GaSb (space group No. 216), in compression along [111], other stresses relaxed by GGA-PBEsol (remark: not checked against measurements; in r2SCAN an instability sets in before the peak) => ideal compressive strength (first peak of the true stress) 11.9 GPa, engineering compressive strain at the peak stress 16 %